Computed values

Calculations on W_Si at the C core of the 90° Shockley partial dislocation in cubic SiC in F-43m, #216 (Burgers vector 1/6⟨112⟩, line along ⟨110⟩, glide plane (111), core structure: glide set, with the double-period reconstruction, one defect per 12.3 Å of line) with r2SCAN (remark: not checked against measurements) yield a charge transition level ε(+2/+1) in the bulk, relative to the VBM of 0.81 eV and a charge transition level ε(+1/0) in the bulk, relative to the VBM of 1.39 eV. With r2SCAN, we obtain for Mn on In's site at the In core of the Lomer edge dislocation in InP in F-43m (Burgers vector 1/2⟨110⟩, line along ⟨110⟩, glide plane (001), core structure: 5/7 ring, one defect per 16.7 Å of line) (remark: not checked against measurements; includes the potential of a charged line, which depends on the cell; the crystal between the cell's cores is strongly sheared) a Fermi level above the bulk VBM at which the defect at the core changes between charge states +1 and -1 of 0.56 eV. Calculations on C_As at the B core of the 90° Shockley partial dislocation in cubic BAs in F-43m, #216 (Burgers vector 1/6⟨112⟩, line along ⟨110⟩, glide plane (111), core structure: glide set, with the double-period reconstruction, one defect per 13.5 Å of line) with HSE06 on r²SCAN geometries (remark: not checked against measurements; includes the potential of a charged line, which depends on the cell) yield a Fermi level above the bulk VBM at which the defect at the core changes between charge states +1 and -1 of 0.27 eV. With r2SCAN, we obtain for interstitial V at the perfect 60° dislocation in Si in Fd-3m (Burgers vector 1/2⟨110⟩, line along ⟨110⟩, glide plane (111), core structure: glide set, with a 5/7 ring and its core atoms paired along the line, one defect per 15.4 Å of line) (remark: not checked against measurements) a charge transition level ε(+2/+1) in the bulk, relative to the VBM of 0.21 eV and a charge transition level ε(+1/0) in the bulk, relative to the VBM of 0.57 eV. Calculations on Cd substituting for Ga at a mixed (a+c) threading dislocation in hexagonal GaN in P63mc, #186 (slip vector 1/3⟨11-23⟩, slip plane (1-100), line sense [0001], minimum-energy core found, single defect in a cell 10.4 Å long along the line) with r2SCAN (remark: not checked against measurements) yield a Fermi level above the bulk VBM at which the defect at the core changes between charge states 0 and -1 of 0.94 eV and a charge transition level ε(0/-1) in the bulk, relative to the VBM of 0.22 eV.